Calculated properties

HSE06 predicts that tetragonal ordered Mg0.2Cd0.8O (I4/m, tetragonal) has an enthalpy of formation of -1.3 eV/atom.

r2SCAN predicts that hexagonal GaFe6Mn (P-6m2, hexagonal) (remark: doubtful) has an enthalpy of formation of 0.1 eV/atom.

As measured, Li2ZrO3 (C2/c) has a formation enthalpy of -1762.3 kJ/mol, or -3.0442 eV/atom (298 K). LDA predicts that orthorhombic lithium metazirconate (Cmmm, orthorhombic) (remark: doubtful: it includes the strain energy of another functional's geometry) has an enthalpy of formation of -3.0 eV/atom.

SCAN predicts that Fe4Si5Ge3 (C2) has an enthalpy of formation of 0.0 eV/atom.

HSE06 gives triclinic In2MgSeSTe2 (P1, triclinic) an enthalpy of formation of -0.8 eV/atom.

TPSS predicts that Bi5Sb3S12 (Pm) (remark: doubtful: it includes the strain energy of another functional's geometry) has an enthalpy of formation of -0.4 eV/atom.

vdW-DF2 gives orthorhombic Bi2MgBa2 (Ibam, orthorhombic) (remark: doubtful: it includes the strain energy of another functional's geometry) an enthalpy of formation of -0.9 eV/atom.

HSE06 predicts that tetragonal In2PdRhLa (P4/nmm, tetragonal) (remark: doubtful: it includes the strain energy of another functional's geometry) has an enthalpy of formation of -0.8 eV/atom.

r2SCAN gives tetragonal Al4Ni3Co3Ta2 (I4/mmm, tetragonal) an enthalpy of formation of -0.5 eV/atom.

SevenNet-l3i5 (machine-learned potential) gives rhombohedral PbZrSr2O6 (R3, rhombohedral) an enthalpy of formation of -2.5 eV/atom.

PBEsol predicts that orthorhombic In2CuLa (Cmcm, orthorhombic) has an enthalpy of formation of -0.4 eV/atom.

WC gives cubic BiAu (Fm-3m, cubic) (remark: doubtful: it includes the strain energy of another functional's geometry) an enthalpy of formation of 0.0 eV/atom.

r2SCAN+D3(BJ) predicts that monoclinic ordered Zr0.5Ti0.5SnSe4 (P2, monoclinic) has an enthalpy of formation of -0.9 eV/atom.

r2SCAN predicts that TiPt2Cu (P4/mmm) has an enthalpy of formation of -0.8 eV/atom.

WC predicts that cubic Sr2NaO6I (Fm-3m, cubic) has an enthalpy of formation of -1.8 eV/atom.

N12 predicts that orthorhombic Cu3InO2 (Cmce, orthorhombic) (remark: doubtful: it includes the strain energy of another functional's geometry) has an enthalpy of formation of -0.4 eV/atom.

PET-OMat-S (machine-learned potential) gives monoclinic NbHfC (Cm, monoclinic) an enthalpy of formation of -0.6 eV/atom.

HSE06 predicts that orthorhombic ordered Ba0.5Sr0.5AuAs0.5P0.5 (C2221, orthorhombic) has an enthalpy of formation of -0.9 eV/atom.

PET-OMat-S (machine-learned potential) gives tetragonal Ir2Nb (I41/amd, tetragonal) an enthalpy of formation of -0.6 eV/atom.

TM predicts that Sb2SSeTe (C2/m) (remark: doubtful: it includes the strain energy of another functional's geometry) has an enthalpy of formation of -0.2 eV/atom.

rev-vdW-DF2 gives rhombohedral RuCu2Br6 (R-3, rhombohedral) an enthalpy of formation of -0.5 eV/atom.

PBEsol predicts that monoclinic ordered In0.5Ga0.25Al0.25Te (C2, monoclinic) has an enthalpy of formation of -0.2 eV/atom.

SOGGA gives a two-dimensional crystal of monoclinic Ga3In3STe5 (Cm, monoclinic) (layer number N = 1) (remark: doubtful: it includes the strain energy of another functional's geometry) an enthalpy of formation of -0.3 eV/atom.

r2SCAN predicts that TaRu3Si2 (P4/mmm) has an enthalpy of formation of -0.6 eV/atom.

PBEsol gives Nb2WCrC2 (P4mm) an enthalpy of formation of -0.4 eV/atom.

optPBE-vdW predicts that hexagonal RhSc3Y3Si2 (P-62m, hexagonal) has an enthalpy of formation of -0.7 eV/atom.

r2SCAN gives tetragonal GaIr2LaGe (P4/nmm, tetragonal) an enthalpy of formation of -0.9 eV/atom.

PET-OMat-S (machine-learned potential) predicts that Ba3Hf3As2P4 (P-1) has an enthalpy of formation of -1.1 eV/atom.

LDA predicts that monoclinic Al4Cu2Ti3 (C2/m, monoclinic) (remark: doubtful: it includes the strain energy of another functional's geometry) has an enthalpy of formation of -0.4 eV/atom.

PBEsol predicts that monoclinic Al3CuNiPdZrHf2 (Pm, monoclinic) has an enthalpy of formation of -0.6 eV/atom.

r2SCAN gives Sc4MnCrCo6 (C2/m) (remark: doubtful: it includes the strain energy of another functional's geometry) an enthalpy of formation of -0.2 eV/atom.

PBEsol predicts that tetragonal Au8Co (I4/mmm, tetragonal) (remark: not the ground state; doubtful) has an enthalpy of formation of 0.1 eV/atom.